When N on O's site next to interstitial H in monoclinic HfO2 [P21/c] (charge -1, spin 1/2, on the O site with 3 Hf at a mean 2.08 Å, about C1 symmetry, nucleus: Hf with 6 O at 2.11 to 2.25 Å, 1 N at 2.15 Å and 1 H at 2.39 Å, with the most spin) is calculated with DD-PBE0 on HSE06 geometries (remark: hardly checked against measurements for such a metal; this charge is never the stable one; the orbital term is left out, and may be large; the isotropic part lacks core polarization), the A_iso(¹⁷⁷Hf) is -20.7 MHz and the ¹⁷⁷Hf dipolar HFC A_dip (A∥ = A_iso + 2A_dip) is 6.29 MHz.